At the DFT (r2SCAN) level, the (221) facet of Mn3Fe5 in Cmmm, no. 65 shows a surface energy per unit area of 2.16 J/m^2.
At the DFT (r2SCAN) level, LiMnH3 in Pmmn, no. 59 shows a ΔE for H2 release of 0.17 eV per molecule and a first-step weight loss due to H2 release of 1.81 %.
At the r2SCAN+DMFT at 600 K level, Ba2NiWO6 in Fm-3m shows a fractional character of one magnetic ion type at the poorer band-gap edge from DMFT of 0.00 %.
According to PBEsol+Gutzwiller, MoRu in Cmmm, no. 65 (bands: pbesol) has a DFT+Gutzwiller mass renormalization of 1.06, a Sommerfeld coefficient γ per formula unit in the Gutzwiller approximation of 2.6 mJ/(mol K²) and an RMS local magnetic moment along one axis on the most magnetic site (Gutzwiller approximation) of 1.732 Bohr magnetons.
According to DFT (r2SCAN), Ba2PaBi3 in C2/m, no. 12 has an incompressibility of 38 GPa.
According to r2SCAN+rVV10, NaCl-type SiTe has a modulus of elasticity in shear of 47 GPa and a Young modulus of 111 GPa.
According to DFT (r2SCAN), the (103) facet of Y3ZnIn2 in P4/mmm, no. 123 has a surface energy per unit area of 1.04 J/m^2.
As measured, ScP (Fm-3m) has a density of 3.364 g/cm³ (X-ray) and a cohesive energy of 1062 kJ/mol (heats of formation). According to DFT (r2SCAN), B1 ScP has a crystallographic density Dx of 3.35 g/cm³, an energy above the convex hull of competing phases of -268 meV per atom, a cohesive energy (E_coh) of 5.40 eV/atom and a DOS(EF) of 0.10 per eV per atom.
At the DFT (r2SCAN) level, Cu2V2O7 in Fdd2 shows a modulus of elasticity in shear of 30 GPa and a Young modulus of 81 GPa.
According to DFT (r2SCAN), CuBe2GaSe4 in I-4 has a modulus of elasticity in shear of 43 GPa and a Young modulus of 109 GPa.
According to r2SCAN+DMFT at 600 K with a fixed double counting, MoSi2-type FeAl2 in I4/mmm (double counting: fixed, kelvin: 600) has a relative DMFT spectral weight of the magnetic ions at the poorer gap edge (taken as 0 for no gap or a gap set by a wide band) of 0.00 %.
According to hybrid DFT (HSE06), scheelite-type SrMoO4 in I41/a has a calculated minimum vertical gap between the valence and conduction bands of 5.25 eV.
According to DFT (r2SCAN), the (101) surface of L10 FeNi in P4/mmm has a surface energy per unit area of 2.34 J/m^2.
At the r2SCAN+U level, CuMn2(PO4)2 in P-1 shows a formation energy from the elements of -2.23 eV/atom.
According to hybrid DFT (HSE06), CrP2O7 in P21, no. 4 has a volume of 12.4 Å³ per atom.
At the r2SCAN+rVV10 level, TlBi2F7 in P21/c, no. 14 shows an incompressibility of 30 GPa.